First-principles data

formula	symmetry	system	theory	remark	minimum relative change in atomic Voronoi volume at the As core, relative to bulk [%]	most positive relative deviation of an atom's Voronoi cell volume from its bulk value at the As core [%]
InAs	F-43m	Frank partial of interstitial type, Burgers vector 1/3⟨111⟩, line along ⟨110⟩, fault plane (111), lowest core structure found, dipole array with cores 22 Å apart	DFT-r2SCAN	not checked against measurements	-11.7	12.2